DFT results

Q: What does PET-OMat-S (machine-learned potential) give for Mg2Cd5Se2Te5 (R3m)?
A: The single-crystal elastic constant C44 is 12.19 GPa, the Poisson's ratio (Voigt–Reuss–Hill average) is 0.333, the polycrystalline P-wave velocity is 3.335 km s⁻¹, the polycrystalline transverse sound velocity is 1.670 km s⁻¹ and the Θ_D (elastic) is 172.7 K.

Q: What does PBEsol give for CuAl3As2Te2 (P-4m2) (remark: doubtful)?
A: The ε_s is 11.9.

Q: What does PET-OMat-S (machine-learned potential) give for MnNi6Cd (P-6m2)?
A: The mean atomic volume is 12.2 Å^3/atom.

Task: estimate the PET-OMAD-S (machine-learned potential) result for Cd2Hg2Te3S (P1) (-2% uniaxial strain along [001]).
Answer: mean atomic volume 31.7 Å^3/atom

Task: estimate the r2SCAN+rVV10 result for Pb3O4 (Pbam) (+1% uniaxial strain along [100], other dimensions held).
Answer: harmonic mean of the directional hole effective masses 0.478 mₑ, elastic strain energy 0.375 meV/atom and σ (uniaxial, tension positive) 0.661 GPa

Q: What does r2SCAN+D3(BJ) give for TiW3S7Te (P3m1)?
A: The mean atomic volume is 19.0 Å^3/atom.

Q: What does r2SCANh give for C26H12F6N2S4 (P-1)?
A: The computed E_gap is 1.98 eV.

Task: estimate the HLE17 result for InGa5Te3Se3 (Cm) (+0.5% biaxial strain in the (001) plane).
Answer: computed E_gap 1.40 eV

Q: What does r2SCAN give for GaIn3AlN5 (Imm2)?
A: The bulk modulus is 162 GPa.

Q: What does mBEEF give for C5FeO5 (C2/c) (at 1.5 GPa)?
A: The electron band mass is 3.45 mₑ.

Q: What does LDA give for CSe2 (P42/mnm) (remark: doubtful: it relaxed to a cell whose proportions differ from the given one's by over 8%)?
A: The electron band mass is 0.66 mₑ.

Task: estimate the PBEsol+SOC result for Fe2Si (P-62m).
Answer: net magnetic moment μ 1.29 μB/atom

Q: What does HSE06 give for LaCuSTe (R-3m) (on the lattice of YCuSTe)?
A: The computed E_gap is 1.90 eV.

Q: What does r2SCAN+D3(BJ) give for HfTiTe4 (C2/m)?
A: The electronic density of states near the Fermi level (within about 0.4 eV) is 0.389 states/eV per atom and the configurational energy (P2/m ordering taken as zero) is -0.875 meV/atom.

Q: What does r2SCAN give for PdNi3Sn3 (Cm)?
A: The crystal density is 9.036 g/cm^3, the average nearest-neighbour interatomic distance is 2.548 Å, the unit cell dimension a is 11.94 Å, the b is 3.942 Å, the c-axis length is 5.330 Å and the cell angle beta (conventional cell) is 110.7 deg.

Task: estimate the MACE-MPA-0 (machine-learned potential) result for FeCo2PtN (P4/mmm).
Answer: mean atomic volume 10.9 Å^3/atom

Q: What does PBEsol give for Ta3Sn (Pm-3n) (+3% uniaxial strain along [111], other dimensions held)?
A: The electronic density of states near the Fermi level (within about 0.2 eV) is 1.097 states/eV per atom, the elastic strain energy is 10.34 meV/atom and the σ (uniaxial, tension positive) is 5.673 GPa.

Q: What does r2SCAN give for Sr2HfZrSb4 (P2/m)?
A: The crystal density is 6.388 g/cm^3, the average nearest-neighbour interatomic distance is 3.038 Å, the unit cell dimension a is 7.447 Å, the b is 4.297 Å, the c-axis length is 7.966 Å and the cell angle beta (conventional cell) is 108.1 deg.

Q: What does GW (G₀W₀@r2SCAN) give for a two-dimensional (2D) nanosheet of InSiTe3 (+3% biaxial strain in its plane)?
A: The computed smallest direct gap is 1.960 eV.

Task: estimate the r2SCAN-L result for CrAu6In (P4/mmm) (spins ferromagnetic).
Answer: electronic density of states near the Fermi level (within about 0.4 eV) 0.400 states/eV per atom, spin polarization around the Fermi energy 6.51 % and max. atomic spin moment m_s 3.861 μ_B

Task: estimate the LDA result for MnN2O2 (P-3m1).
Answer: max. atomic spin moment m_s 2.523 μ_B

Task: estimate the SevenNet-0 (machine-learned potential) result for Cs2AgBiCl6 double perovskite (Fm-3m) (-0.75% biaxial strain in the (001) plane).
Answer: elastic strain energy 0.243 meV/atom and average in-plane stress (σ_xx + σ_yy)/2 (tensile > 0) -0.165 GPa

Task: estimate the HSE06 result for TaMo2B2 (P4/mbm) (+0.8% biaxial strain in the (001) plane).
Answer: computed E_gap 0.00 eV

Task: estimate the PBEsol result for Ru2CoPt4Cu (P4/mmm) (remark: doubtful).
Answer: MAE (positive for easy axis) -0.228 meV/atom and E_MCA/V (easy axis positive) -2.667 MJ/m³